First-principles data

1. GaBNAs in No. 187, -1% biaxial strain in the (0001) plane: LC-ωPBE calculated lowest direct band-gap energy E_dir 4.316 eV